Computed values

[PBEsol] TiNiSi₂ (titanium nickel silicide), thin (100)-oriented layer, approximately 11 Å thick, indexed in the ordered unit cell, with Zr on the outermost Ti sites: D(E) averaged from about 0.2 eV below to about 0.2 eV above E_F = 0.712 states/eV per atom
[LDA] ZnInF₆ (zinc indium fluoride) in R-3: D(E) averaged from about 0.2 eV below to about 0.2 eV above E_F = 1.003 states/eV per atom
[HSE06] CaTl₃ intermetallic in Pm-3m, (311) face, 4.3 Å thick film: D(E) averaged from about 0.2 eV below to about 0.2 eV above E_F = 0.639 states/eV per atom
[PBEsol] NbPt₃ intermetallic in Pmmn, (100) face, 9.1 Å thick film: D(E) averaged from about 0.2 eV below to about 0.2 eV above E_F = 0.643 states/eV per atom
[LDA] LaPtAs in I41md, (110) surface, 8.9 Å film: D(E) averaged from about 0.2 eV below to about 0.2 eV above E_F = 0.373 states/eV per atom
[LDA] MgNi₂P₂ (magnesium nickel phosphide) in I4/mmm, (100) face, 5.7 Å thick film: D(E) averaged from about 0.2 eV below to about 0.2 eV above E_F = 0.461 states/eV per atom
[HSE06] Pr2NBi in P4/nmm: D(E) averaged from about 0.2 eV below to about 0.2 eV above E_F = 0.089 states/eV per atom, near-E_F spin polarization = 80.27 %, maximum atom-resolved spin moment = 1.940 Bohr magnetons
[rVV10] PtV2Te6 in C2/m, sheet, 2 layers: D(E) averaged from about 0.2 eV below to about 0.2 eV above E_F = 0.674 states/eV per atom, near-E_F spin polarization = 45.39 %, maximum atom-resolved spin moment = 1.435 Bohr magnetons
[MVS] ScZrAl intermetallic in I4mm: D(E) averaged from about 0.2 eV below to about 0.2 eV above E_F = 0.667 states/eV per atom, average Fermi velocity = 3.756 10⁵ m/s
[r2SCAN] Fe₂Co₃Ni₂ intermetallic in R3m, (11-20) face, 3.7 Å thick film: D(E) averaged from about 0.2 eV below to about 0.2 eV above E_F = 0.720 states/eV per atom, near-E_F spin polarization = -56.11 %, maximum atom-resolved spin moment = 3.214 Bohr magnetons
[PBEsol] TiCoNiGa in F-43m, (110) surface, 8.2 Å film: D(E) averaged from about 0.2 eV below to about 0.2 eV above E_F = 0.813 states/eV per atom, maximum atom-resolved spin moment = 0.000 Bohr magnetons
[r2SCAN] Hf₂Ti₃Ge₄ (hafnium titanium germanide) in P2₁/c, (010) face, 13.7 Å thick film: D(E) averaged from about 0.2 eV below to about 0.2 eV above E_F = 0.678 states/eV per atom
[r2SCAN] IrIn₃ intermetallic in Pnma, (110) face, 5.5 Å thick film: D(E) averaged from about 0.2 eV below to about 0.2 eV above E_F = 0.390 states/eV per atom
[r2SCAN] Tb₂Ni₂Sn intermetallic in P4/mbm: D(E) averaged from about 0.2 eV below to about 0.2 eV above E_F = 2.238 states/eV per atom, near-E_F spin polarization = -68.23 %, maximum atom-resolved spin moment = 6.049 Bohr magnetons
[N12] RhPtNiGa in F-43m, (110) surface, 6.3 Å film: D(E) averaged from about 0.2 eV below to about 0.2 eV above E_F = 1.118 states/eV per atom, near-E_F spin polarization = -42.11 %, maximum atom-resolved spin moment = 0.672 Bohr magnetons
[mBEEF] Pt5Al in P4/mmm, (110) surface, 5.9 Å film: D(E) averaged from about 0.2 eV below to about 0.2 eV above E_F = 1.048 states/eV per atom
[HSE06] FePd₃Cu intermetallic in Cmcm, (001) face, 7.7 Å thick film (remark: doubtful: the cells may be in different spin or electronic states, so their differences needn't come from the stated change): D(E) averaged from about 0.2 eV below to about 0.2 eV above E_F = 0.252 states/eV per atom, near-E_F spin polarization = -15.22 %, maximum atom-resolved spin moment = 3.762 Bohr magnetons
[LDA] TiSnSb (titanium tin antimonide) in Fddd, (100) face, 8.2 Å thick film: D(E) averaged from about 0.2 eV below to about 0.2 eV above E_F = 0.848 states/eV per atom
[r2SCAN] orthorhombic GdNiO₃ (100), 8.2 Å thick film: D(E) averaged from about 0.2 eV below to about 0.2 eV above E_F = 0.148 states/eV per atom, near-E_F spin polarization = 84.97 %, maximum atom-resolved spin moment = 6.925 Bohr magnetons
[LDA] V10Co in C2/m, (110) surface, 7.7 Å film: D(E) averaged from about 0.2 eV below to about 0.2 eV above E_F = 1.328 states/eV per atom
[r2SCAN+SOC] SrCa₂Ir intermetallic in Cmcm, (001) face, 13.8 Å thick film: D(E) averaged from about 0.2 eV below to about 0.2 eV above E_F = 0.485 states/eV per atom
[HSE06] TaSn₂ intermetallic in Fddd, (010) face, 9.8 Å thick film: D(E) averaged from about 0.2 eV below to about 0.2 eV above E_F = 0.454 states/eV per atom
[TASK] SrCu₂As₂ (strontium copper arsenide), thin (100)-oriented layer, approximately 11 Å thick, indexed in the ordered unit cell, with Pd on the outermost Cu sites: D(E) averaged from about 0.2 eV below to about 0.2 eV above E_F = 0.372 states/eV per atom
[r2SCAN+SOC] Sr₂Pd₂Ag intermetallic in P4/mbm, (100) face, 18.5 Å thick film: D(E) averaged from about 0.2 eV below to about 0.2 eV above E_F = 0.425 states/eV per atom